DFT results

## C1 F7 N1 O1 (R3m)
the Bethe-Salpeter equation for an X-ray absorption spectrum (on r2SCAN's bands) results
σ_abs at the first N K-edge XAS peak (BSE): 17.78 Mb

## C1 F5 N1 O1 (P1)
the Bethe-Salpeter equation for an X-ray absorption spectrum (on r2SCAN's bands) results
σ_abs at the first N K-edge XAS peak (BSE): 8.16 Mb

## F11 Ga3 N2 O2 (C2/m)
the Bethe-Salpeter equation for an X-ray absorption spectrum (on r2SCAN's bands) results
σ_abs at the first N K-edge XAS peak (BSE): 17.08 Mb

## C3H5NS2 (P-1)
the Bethe-Salpeter equation for an X-ray absorption spectrum (on r2SCAN's bands) results
σ_abs at the first N K-edge XAS peak (BSE): 2.61 Mb

## F7 N1 Si1 (R3m)
the Bethe-Salpeter equation for an X-ray absorption spectrum (on r2SCAN's bands) results
σ_abs at the first N K-edge XAS peak (BSE): 25.66 Mb

## ammonium hexafluorosilicate (I4/m), element: N
the Bethe-Salpeter equation for an X-ray absorption spectrum (on r2SCAN's bands) results
σ_abs at the first N K-edge XAS peak (BSE): 12.34 Mb

## F4 N1 Nd1 O1 (P21/m)
the Bethe-Salpeter equation for an X-ray absorption spectrum (on r2SCAN's bands) results
σ_abs at the first N K-edge XAS peak (BSE): 14.18 Mb

## nitric acid monohydrate (R-3)
the Bethe-Salpeter equation for an X-ray absorption spectrum (on r2SCAN's bands) results
σ_abs at the first N K-edge XAS peak (BSE): 7.30 Mb

## C2 F6 N2 O6 Si1 (P-3m1)
the Bethe-Salpeter equation for an X-ray absorption spectrum (on r2SCAN's bands) results
σ_abs at the first N K-edge XAS peak (BSE): 17.31 Mb

## B1 C1 F4 N1 O3 (Cm)
the Bethe-Salpeter equation for an X-ray absorption spectrum (on r2SCAN's bands) results
σ_abs at the first N K-edge XAS peak (BSE): 17.14 Mb